Crystal & Symmetry & System & Method & Result & lab value \\
\hline
Cs1 F6 Ga1 Zn1 & P312 & - & DFT (PBEsol) & lowest optical phonon at the zone centre (negative if imaginary) 56.62 cm⁻¹; mean electronic relative permittivity 2.132; long-wavelength refractive index (mean over directions) 1.460; birefringence (extraordinary less ordinary index) -0.025 & - \\
Au2 Cd1 F8 & C2/m & - & optB88-vdW & lowest optical phonon at the zone centre (negative if imaginary) -35.69 cm⁻¹ & - \\
Au2 Mg1 Zn1 & P4/mmm & - & HSE06 hybrid DFT & lowest optical phonon at the zone centre (negative if imaginary) 61.27 cm⁻¹ & - \\
theta-alumina & - & at 4.5 GPa & r2SCAN meta-GGA & lowest optical phonon at the zone centre (negative if imaginary) 199.4 cm⁻¹; mean lattice thermal conductivity at 300 K 45.63 W/(m K); mean lattice thermal conductivity at 300 K with a single isotope of each element 45.72 W/(m K) & Al2O3 (phase not stated) at ambient pressure: thermal conductivity = 40 W/(m K) (single crystal, 300 K) \\